Crystal & Space group & Functional & Cell volume per atom [Å³ per atom] \\
\hline
SrAlInGe$_2$O$_8$ & No. 143 & MACE-MPA-0 (machine-learned potential) & 16.3 \\
WMoGe$_2$Si$_2$ & No. 38 & PET-MAD-S 1.6 (machine-learned potential) & 14.1 \\
Sr$_4$CdInSnSi & No. 8 & PET-OMAD-S (machine-learned potential) & 32.3 \\
Al$_2$CoCu$_2$ & No. 69 & MACE-MPA-0 (machine-learned potential) & 12.2 \\
Cd4HgS2Se3 & Cm & r²SCAN & 27.6 \\
Ti$_2$MoN$_3$ & No. 123 & r²SCAN & 11.6 \\
YScAlInN$_4$ & No. 8 & DFT-LDA & 11.4 \\
CuAgP$_2$Se$_2$ & No. 26 & r²SCAN & 21.0 \\